DFT results

| Compound | Space group | Case | Method | Remark | Result |
|---|---|---|---|---|---|
| clean Ir(111) | - | surface Ir atom (bonded to 9 Ir, and to O of the adsorbate; 0.1 Å above the adsorbate-free surface's top heavy atom; one of 3 alike) beside the adsorbed product of the step OH* → O* + H* (earlier: OH is adsorbed alone), surface coverage 0.98 nm⁻² | r2SCAN ΔSCF on r2SCAN+rVV10 geometries | the product may have lower forms | Ir 4f7/2 core-level binding energy (CLBE, Fermi-level reference, aligned to one measured peak) 60.58 eV; Ir 4f7/2 core-level shift with respect to the substrate line -0.23 eV; initial-state component of the Ir 4f7/2 binding energy shift with respect to the substrate line -0.24 eV; core-hole screening contribution to the Ir 4f7/2 BE shift relative to the substrate signal 0.01 eV |
| outdiffusion of hydrogen at the NiAl(100) surface with Al termination | - | 1.5 H atoms/nm², from the most stable subsurface site within 2.15 Å of the surface to the most stable surface site, tunneling neglected | r2SCAN+rVV10 + harmonic transition-state theory on rescaled rev-vdW-DF2 geometries and vibrations | not checked against measurements | log₁₀[k(200 °C)/s⁻¹] 11.8; log₁₀[k(300 °C)/s⁻¹] 12.0; log₁₀[k(400 °C)/s⁻¹] 12.2 |
| zinc-blende GaAs | - | beryllium–selenium complex (Be_Ga–Se_As), charge 0, atom: Be with 3 As at 2.28 Å and 1 Se at 2.39 Å, part of the defect | PBEsol ΔSCF on r2SCAN geometries | such values missed their lab check, which had only other elements; one k-point can split like atoms by about 0.3 eV; less sure, as charge may have moved towards the hole | Be 1s binding energy minus that of beryllium substituting for gallium in charge state -1 0.64 eV |
| initially bare Al(110), then modified (added Cl: 4.4 per nm²) | - | recoil ejection of Al from the surface, kick along the outward normal to the Al atom, which has 7 Al-Al and 2 Al-Cl bonds to the surface and lies 2.12 Å below the highest atom, 0.90 nm² cell at 0 K | r2SCAN+rVV10 on r2SCAN geometries | the same calculation in r2SCAN missed its lab check on differences between elements' cohesive energies | ΔE for removal of neutral Al to infinity (all atoms frozen) 4.32 eV |
| GaAlSb2 | P-4m2 | interstitial W, an ordered alloy, in the growth that favours it most, with chemical potentials relative to the elements of 0 eV for W | r2SCAN+rVV10 with HSE06 band edges | a lower state may be missing; the defect may not keep this charge in a larger cell; not checked against measurements | formation energy at the VBM for charge state +3 3.85 eV; formation energy at the VBM for charge state -1 5.92 eV |
| amorphous Ga-Zn mixed oxide with a molar Ga-to-Zn ratio of 5:1 | - | Zn atom (neighbours O at 1.97, 1.98, 1.99, 2.20 and 2.33 Å; nearest metal Ga at 2.90 Å; 4.15 Å from the defect) at an O vacancy with one H 2.5 Å away (charge 0; as H on metal; the missing O was bonded to 2 Ga and 1 Zn; the metals nearest to the vacant site are Ga at 1.7 Å, Ga at 1.8 Å, Zn at 2.4 Å, Ga at 2.9 Å and Ga at 3.1 Å) | DFT-r2SCAN | not checked against measurements; a learned potential made the glass; the isotropic part lacks core polarization; this form is never the stable one in HSE06 | isotropic HFCC of ⁶⁷Zn 9.3 MHz; principal ⁶⁷Zn hyperfine coupling constant of smallest magnitude 8.5 MHz; principal ⁶⁷Zn HFCC (middle in magnitude) 8.7 MHz; ⁶⁷Zn hyperfine coupling Azz (largest-magnitude principal value) 10.7 MHz |
| OsSi | Pm-3m | free-standing 0.47 nm diameter [100] nanowire, 4 atoms per repeat, as Os2Si2, 300 K, current along the wire | PBEsol on rescaled r2SCAN geometries | not checked against measurements; run without spin, though it may be magnetic | ballistic conductance at E − EF = -0.2 eV 3.24 G₀; ballistic conductance at E − EF = -0.1 eV 2.59 G₀; ballistic conductance at E − EF = +0.1 eV 4.00 G₀; ballistic conductance at E − EF = +0.2 eV 4.56 G₀ |
| SiH₂Cl adsorbed on the (100) face of CoSi terminated by both cobalt and silicon and already bearing 13.7 silicon adatoms per square nanometer | - | slab cell with a surface area of 1.17 nm² | rev-vdW-DF2 | - | minimum Si-Si bond length between adsorbate and surface 2.35 Å; adsorbate Si–H bond length 1.49 Å; adsorbate Si–Cl bond length 2.08 Å |
| β-Ga₂O₃:Nb (C2/m, [Nb] = 6.3×10²⁰ cm⁻³, on 1.67% of Ga sites) | - | uncharged dopants in a regular array, each next to 6 oxygen atoms, r2SCAN lattice as before doping, mirror-only site symmetry, SOC ignored | TASK on r2SCAN geometries | not checked against measurements; dopant states pin the Fermi level, so the carrier count is an estimate | Nb contribution to the conduction band minimum 1.3 %; Ec(minority spin) − Ec(majority spin) 0.008 eV |
| beta-Si₃N₄ | - | cadmium at the silicon position (Cd_Si), charge -1, spin 1/2, about Cs symmetry, nucleus: N with 3 Si at 1.72 to 1.74 Å, 2.73 Å from the atom with the most spin, mean of 2 alike | DFT-HSE06 | - | a_iso(¹⁴N) 1.57 MHz; ¹⁴N dipolar HFCC A_dip (A∥ = A_iso + 2A_dip) 1.54 MHz; ¹⁴N nuclear quadrupole coupling constant -2.31 MHz; EFG asymmetry (Vxx − Vyy)/Vzz 0.13; integrated spin magnetization in the atom's Voronoi volume 0.023 electrons; s-orbital spin population in the atom's PAW sphere 0.001 electrons |
| tetragonal P4mm PbZr₀.₅Ti₀.₅O₃(001) ferroelectric capacitor with Cu(001) electrodes under short-circuit boundary conditions | - | 16 cation planes thick, ending in (Zr,Ti)O2 below and PbO above, ordered alloy, fcc Cu strained to fit the film, single domain, polarized toward the top interface | LDA on r2SCAN+rVV10 geometries | not checked against measurements | out-of-plane internal field E_int in the film (positive if parallel to the polarization) -1.4 MV/cm |
| diamond cubic Si | Fd-3m | S on Si's site next to Se on Si's site, in its lowest form at each charge | DFT-HSE06 | - | lowest principal value of the force dipole tensor at defect charge q = 0 (positive when it dilates the crystal) -0.1 eV; P2 (q = 0), elastic dipole tensor eigenvalue with P1 ≤ P2 ≤ P3 (positive for expansion) -0.1 eV; elastic dipole tensor, max. principal value (q = 0, > 0 for expansion) 5.9 eV |
| o-Hf₀.₅Zr₀.₅O₂(100) on a-SiO₂ | - | Hf atom (bonded to 5 O at 1.99 to 2.46 Å and 2 F at 2.16 to 2.26 Å; bonded to the added F; 0.7 Å into the orthorhombic Hf0.5Zr0.5O2 from the interface) at an O vacancy with added 2 F (charge 0; 0.7 Å into the orthorhombic Hf0.5Zr0.5O2 from the interface) in a stack | HSE06 ΔSCF | atoms' shifts narrowly missed their lab check; one small model of the interface; the alloy is an ordered stand-in; the frozen core made Hf's shifts 21% too large in test molecules | ΔEB(Hf 4f) relative to the mean defect-free o-Hf₀.₅Zr₀.₅O₂ line 1.00 eV |
| one P atom on a free-standing trigonal-prismatic (1H) WSe₂ monolayer with one missing Se in each face at the closest possible spacing | - | - | HSE06-D3(BJ) on r2SCAN+rVV10 geometries | r2SCAN+rVV10 missed the one such barrier measured; bonds of the sheet break open; partly strain, at r2SCAN+rVV10's lattice constant | relative energy ΔE at the permeation TS (vs. free atom) -3.96 eV; energy at the transition state for passing through, with respect to adsorption on the pristine sheet -3.45 eV |
| Mo3Si | Pm-3n | Re migration by the vacancy mechanism, on Mo's site, paired with a vacancy of Mo | PBEsol on r2SCAN geometries | not checked against measurements; activation energies built on it missed their lab check | 3D migration barrier 3.06 eV; energy of the highest solute–vacancy exchange transition state above the lowest-energy solute–vacancy pair 3.06 eV |
| near-interface V_N in a pseudomorphic Al₀.₂₅Ga₀.₇₅N/GaN(0001) heterostructure | - | 6.0 Å into the Al0.25Ga0.75N from interface 1, the Ga face, (0001), of GaN against Al0.25Ga0.75N, total charge +1, reaction: the N vacancy + H2 → 2 H on its cations | DFT-r2SCAN | one path at one site in one model; the H2 is bound to the site; only H's modes are counted; not checked against measurements | vibrational zero-point term in the forward activation barrier for ¹H -0.119 eV; zero-point energy contribution to the forward reaction barrier for deuterium -0.084 eV; change in reverse barrier height due to zero-point energy, H case -0.053 eV; zero-point contribution to the barrier of the back reaction with deuterium -0.038 eV; ΔE_ZPE (reaction, H) -0.066 eV; ΔZPE of reaction for D -0.047 eV |